Compound	Space group	System	Functional	Result
Sn₆SiO₈	F4̄3m, No. 216	at 10 GPa	DFT (PBEsol)	calculated E_gap 0.3 eV
Cr2GaB	P63/mmc	-	PET-OMat-S (machine-learned potential)	single-crystal elastic constant C44 139.9 GPa; Hill-averaged Poisson ratio 0.224; polycrystalline longitudinal sound velocity 6.683 km s⁻¹; polycrystalline transverse sound velocity 3.984 km s⁻¹; θD from elastic constants 580.6 K